RPBE//r2SCAN+rVV10 run on HfF4(100) + 1 HfF4 unit, reaction Hf* + 4 F* + 2 Ga(NMe2)3(g) → HfF2(NMe2)2(g) + 2 GaF(NMe2)2(g) at the added Hf atom (originally bonded to 6 F), surface area of 1.52 nm² per cell (remark: r2SCAN+rVV10 missed its lab check on which materials etch) finished: overall reaction energy per atom removed = 0.49 eV
ωB97M-V//r2SCAN+rVV10 run on crystalline CuCl (space group F-43m), etch reaction CuCl(s) + HNMe2(g) → Cu(NMe2)(g) + HCl(g) (remark: only r2SCAN+rVV10 has a lab check's verdict) finished: overall reaction energy per atom removed = 4.02 eV
RPBE//r2SCAN+rVV10 run on MgF2 (110), reaction Mg* + 2 F* + 2 Hacnac(g) → Mg vacancy + Mg(acnac)2(g) + 2 HF(g) (acnac = 4-iminopent-2-en-2-olate) at a top Mg atom (originally bonded to 5 F), surface area of 1.58 nm² per cell (remark: r2SCAN+rVV10 missed its lab check on which materials etch) finished: overall reaction energy per atom removed = 3.79 eV
HSE06-D3(BJ)//r2SCAN+rVV10 run on beta-PbF2 (111), reaction Pb* + 2 F* + HI(g) → Pb vacancy + PbFI(g) + HF(g) at a top Pb atom (originally bonded to 7 F), surface area of 1.35 nm² per cell (remark: r2SCAN+rVV10 missed its lab check on which materials etch; may include a rearrangement of the surface; the vacancy's form may be peculiar to r2SCAN+rVV10) finished: overall reaction energy per atom removed = 2.43 eV
r2SCAN+rVV10 run on crystalline CuO (space group P21/c), etch reaction CuO(s) + 2 H(Me2amd)(g) → Cu(Me2amd)2(g) + H2O(g) (Me2amd = N,N'-dimethylacetamidinate) (remark: r2SCAN+rVV10 distorts this crystal's cell) finished: overall reaction energy per atom removed = 1.25 eV
ωB97M-V//r2SCAN+rVV10 run on crystalline InF3 (space group R-3c), etch reaction InF3(s) + 2 THF(g) → InF3(THF)2(g) (remark: only r2SCAN+rVV10 has a lab check's verdict) finished: overall reaction energy per atom removed = 1.13 eV
RPBE//r2SCAN+rVV10 run on fluorinated (-111)-oriented slab of monoclinic ZrO2 with 18.0 × 10¹⁴ fluorine atoms per cm², reaction Zr* + 4 F* + 3 Hhfac(g) → Zr vacancy + ZrF(hfac)3(g) + 3 HF(g) at a top Zr atom (originally bonded to 6 F; already out on the surface, 6.4 Å from its lattice site), restructured surface, 1.33 nm² supercell (remark: r2SCAN+rVV10 missed its lab check on which materials etch; the surface has many rebuilt forms, and lower ones may exist; the surface is metastable, as it has a lower form) finished: overall reaction energy per atom removed = 1.79 eV
rev-vdW-DF2//r2SCAN+rVV10 run on rutile SnO2(110) fluorinated to a coverage of 9.3 F atoms/nm², reaction Sn* + 4 F* + TMEDA(g) → Sn vacancy + SnF4(TMEDA)(g) (TMEDA = tetramethylethylenediamine) at a top Sn atom (originally bonded to 5 O and 1 F), surface area of 1.29 nm² per cell (remark: not checked against measurements; sensitive to the slab's thickness) finished: overall reaction energy per atom removed = 2.34 eV
r2SCAN+rVV10 run on bare NiO(100) surface, reaction Ni* + 2 HCl(g) + 2 PMe3(g) → Ni vacancy holding 2 H + NiCl2(PMe3)2(g) at a top Ni atom (originally bonded to 5 O), surface area of 1.38 nm² per cell (remark: not checked against measurements; another spin state is close in energy) finished: overall reaction energy per atom removed = -2.69 eV
rev-vdW-DF2//r2SCAN+rVV10 run on bulk ZnF2 (space group P42/mnm), etch reaction ZnF2(s) + N2H4(g) → ZnF2(N2H4)(g) (remark: only r2SCAN+rVV10 has a lab check's verdict) finished: overall reaction energy per atom removed = 1.23 eV
ωB97M-V//r2SCAN+rVV10 run on bulk ScF3 (space group Pm-3m), etch reaction ScF3(s) + 2 PEt3(g) → ScF3(PEt3)2(g) (remark: only r2SCAN+rVV10 has a lab check's verdict) finished: overall reaction energy per atom removed = 1.49 eV
ωB97M-V//r2SCAN+rVV10 run on crystalline ZnCl2 (space group Pna21), etch reaction ZnCl2(s) + 2 Htfac(g) → Zn(tfac)2(g) + 2 HCl(g) (tfac = trifluoroacetylacetonate) (remark: only r2SCAN+rVV10 has a lab check's verdict) finished: overall reaction energy per atom removed = 1.69 eV
HSE06-D3(BJ)//r2SCAN+rVV10 run on fivefold site on the (01-12) surface of GaF3, reaction Ga* + 3 F* + iPrOH(g) → Ga vacancy + GaF2(OiPr)(g) + HF(g) at a top Ga atom (originally bonded to 5 F), surface area of 2.01 nm² per cell (remark: r2SCAN+rVV10 missed its lab check on which materials etch) finished: overall reaction energy per atom removed = 4.36 eV
RPBE//r2SCAN+rVV10 run on α-AlF3(01-12) at the hexacoordinated surface site, reaction Al* + 3 F* + NH3(g) → Al vacancy + AlF2(NH2)(g) + HF(g) at a top Al atom (originally bonded to 6 F), surface area of 1.92 nm² per cell (remark: r2SCAN+rVV10 missed its lab check on which materials etch) finished: overall reaction energy per atom removed = 4.17 eV
ωB97M-V//r2SCAN+rVV10 run on bulk FeF3 (space group R-3c), etch reaction FeF3(s) + 3 HCl(g) → FeCl3(g) + 3 HF(g) (remark: only r2SCAN+rVV10 has a lab check's verdict) finished: overall reaction energy per atom removed = 2.12 eV
r2SCAN+rVV10 run on BaF2 (111), reaction Ba* + 2 F* + 2 HCl(g) → Ba vacancy + BaCl2(g) + 2 HF(g) at a top Ba atom (originally bonded to 7 F), surface area of 1.48 nm² per cell (remark: this method missed its lab check on which materials etch) finished: overall reaction energy per atom removed = 5.50 eV
ωB97M-V//r2SCAN+rVV10 run on SnF4 (001), reaction Sn* + 4 F* + 3 SiBr4(g) → Sn vacancy + SnFBr3(g) + 3 SiFBr3(g) at a top Sn atom (originally bonded to 6 F), surface area of 1.65 nm² per cell (remark: r2SCAN+rVV10 missed its lab check on which materials etch) finished: overall reaction energy per atom removed = 0.96 eV
HSE06-D3(BJ)//r2SCAN+rVV10 run on crystalline MgO (space group Fm-3m), etch reaction MgO(s) + 2 HCl(g) + 2 NMe3(g) → MgCl2(NMe3)2(g) + H2O(g) (remark: only r2SCAN+rVV10 has a lab check's verdict) finished: overall reaction energy per atom removed = -0.98 eV
HSE06-D3(BJ)//r2SCAN+rVV10 run on LaF3 (0001), reaction La* + 3 F* + 2 Hacnac(g) → La vacancy + LaF(acnac)2(g) + 2 HF(g) (acnac = 4-iminopent-2-en-2-olate) at a top La atom (originally bonded to 9 F), surface area of 1.33 nm² per cell (remark: r2SCAN+rVV10 missed its lab check on which materials etch) finished: overall reaction energy per atom removed = 5.91 eV
HSE06-D3(BJ)//r2SCAN+rVV10 run on CuCl2(001), reaction Cu* + 2 Cl* + PF3(g) → Cu vacancy + CuCl2(PF3)(g) at a top Cu atom (originally bonded to 4 Cl), 1.67 nm² cell (remark: not checked against measurements; a lower magnetic state may exist; its electronic state is in doubt) finished: overall reaction energy per atom removed = 3.00 eV
ωB97M-V//r2SCAN+rVV10 run on bulk CrF3 (space group R-3c), etch reaction CrF3(s) + H(Me2amd)(g) → CrF2(Me2amd)(g) + HF(g) (Me2amd = N,N'-dimethylacetamidinate) (remark: only r2SCAN+rVV10 has a lab check's verdict) finished: overall reaction energy per atom removed = 3.41 eV
rev-vdW-DF2//r2SCAN+rVV10 run on HfF4 (-111), reaction Hf* + 4 F* + HCl(g) → Hf vacancy + HfF3Cl(g) + HF(g) at a top Hf atom (originally bonded to 6 F), surface area of 1.78 nm² per cell (remark: r2SCAN+rVV10 missed its lab check on which materials etch) finished: overall reaction energy per atom removed = 2.55 eV
rev-vdW-DF2//r2SCAN+rVV10 run on amorphous-phase ZrF4, reaction Zr* + 4 F* + 2 C2H6(g) → Zr vacancy + ZrF2(C2H5)2(g) + 2 HF(g) at a top Zr atom (originally bonded to 6 F), surface area of 1.39 nm² per cell (remark: r2SCAN+rVV10 missed its lab check on which materials etch; one site of one small amorphous model) finished: overall reaction energy per atom removed = 7.29 eV
RPBE//r2SCAN+rVV10 run on chlorinated monoclinic HfO2(-111), with 9.2 Cl per nm², reaction Hf* + 4 Cl* + CF3COOH(g) → Hf vacancy + HfCl3(CF3COO)(g) + HCl(g) at a top Hf atom (originally bonded to 4 O and 3 Cl), 1.31 nm² cell (remark: r2SCAN+rVV10 missed its lab check on which materials etch; includes the strain of a crowded layer; may include a rearrangement of the surface) finished: overall reaction energy per atom removed = -2.09 eV
RPBE//r2SCAN+rVV10 run on bulk PdCl2 (space group Pnnm), etch reaction PdCl2(s) + 2 N2H4(g) → PdCl2(N2H4)2(g) (remark: only r2SCAN+rVV10 has a lab check's verdict) finished: overall reaction energy per atom removed = -1.64 eV
rev-vdW-DF2//r2SCAN+rVV10 run on fluorinated α-Al2O3 (0001) surface with an F coverage of 15.3 nm⁻², reaction Al* + 3 F* + 2 PEt3(g) → Al vacancy + AlF3(PEt3)2(g) at a top Al atom (originally bonded to 3 O and 3 F), surface area of 1.37 nm² per cell (remark: not checked against measurements) finished: overall reaction energy per atom removed = 1.83 eV
rev-vdW-DF2//r2SCAN+rVV10 run on CdF2 (111), reaction Cd* + 2 F* + 2 C2H6(g) → Cd vacancy + Cd(C2H5)2(g) + 2 HF(g) at a top Cd atom (originally bonded to 7 F), surface area of 1.50 nm² per cell (remark: r2SCAN+rVV10 missed its lab check on which materials etch) finished: overall reaction energy per atom removed = 5.34 eV